We ran GW (G₀W₀@r2SCAN) on monoclinic Sr₂In₂O₅ [C2/m] and found that its theoretical VBM–CBM gap is 3.46 eV.
We ran HSE on rhombohedral Li₃Pa₃HfSe₈ [R3̄m] and found that its theoretical VBM–CBM gap is 0.26 eV.
In the lab, SiO2 (P3221) shows a band gap of 9.0 eV (quartz, approximate). When alpha-quartz SiO2 [P3221] is calculated with GW (G₀W₀@r2SCAN), the theoretical VBM–CBM gap is 9.75 eV.
When trigonal Th₂PON [P3m1] is calculated with HSE, the theoretical VBM–CBM gap is 1.99 eV.
When monoclinic C₅H₁₃NO₇ [P2₁] is calculated with HSE, the theoretical VBM–CBM gap is 6.33 eV.
We ran HSE on tetragonal Na₂FeGeS₄ [I4̄] and found that its theoretical VBM–CBM gap is 2.80 eV.
When trigonal Bi₂O₂S (bismuth oxysulfide) [P3̄m1] is calculated with HSE, the theoretical VBM–CBM gap is 2.37 eV.
We ran r2SCAN+rVV10 on orthorhombic Y₅Rh₂Te₂ [Cmce] and found that its theoretical VBM–CBM gap is 0.00 eV.
When monoclinic K₆AtCl₅ [C2/m] is calculated with HSE, the theoretical VBM–CBM gap is 5.14 eV.
We ran HSE on rhombohedral Li₄NdTm₃Se₈ [R3̄m] (remark: 4f levels left out) and found that its theoretical VBM–CBM gap is 2.35 eV.
We ran r²SCAN on monoclinic Pb₂CdPuO₆ [C2/m] and found that its theoretical VBM–CBM gap is 1.14 eV.
When Ba4SiI4 [C2/m] is calculated with HSE, the theoretical VBM–CBM gap is 0.78 eV.
When Sr₅(AsO₄)₃F apatite is calculated with HSE, the theoretical VBM–CBM gap is 6.10 eV.
We ran HSE on monoclinic Lu₂Mo₃O₁₂ (lutetium molybdate) [C2/c] and found that its theoretical VBM–CBM gap is 4.54 eV.
When tetragonal InHfRuO₆ [P4₂nm] is calculated with HSE, the theoretical VBM–CBM gap is 2.11 eV.
We ran r2SCAN+rVV10 on Rb3Ta2NCl10 [I4/mmm] and found that its theoretical VBM–CBM gap is 3.02 eV.
When orthorhombic BaTi₄O₆ [Pmm2] is calculated with r2SCAN+U, the theoretical VBM–CBM gap is 0.15 eV.
We ran HSE on tetragonal Rb₂Sc₂Sb₂O [I4/mmm] and found that its theoretical VBM–CBM gap is 0.51 eV.
When monoclinic PbBeSiO₄ [Cm] is calculated with HSE, the theoretical VBM–CBM gap is 5.29 eV.
We ran HSE on LiPb2GaBr6 [R3] and found that its theoretical VBM–CBM gap is 3.12 eV.
When rhombohedral YScSe₂ [R3m] is calculated with HSE, the theoretical VBM–CBM gap is 0.00 eV.
When monoclinic YMgZn₁₁ [C2/m] is calculated with r²SCAN, the theoretical VBM–CBM gap is 0.00 eV.
We ran HSE on monoclinic Rb₂Tl₂PdO₆ [C2/m] and found that its theoretical VBM–CBM gap is 2.88 eV.
When tetragonal VFe₅ [P4/mmm] is calculated with r²SCAN, the theoretical VBM–CBM gap is 0.00 eV.